{"compound": "a-InGaZnO4 (cooling rate 270 K/ps)", "system": "O atom (bonded to 1 In and 2 Ga; 3.13 Å from the defect) at an O vacancy (charge 0; the missing O was bonded to 2 In and 1 Ga; nearest metals In at 1.0 Å, In at 2.2 Å, Ga at 2.9 Å, Ga at 3.4 Å and Zn at 3.7 Å)", "method": "HSE06 on r2SCAN geometries", "remark": "such values missed their lab check; a learned potential made the glass; the structure isn't a minimum in HSE06", "¹⁷O C_Q [MHz]": 5.54}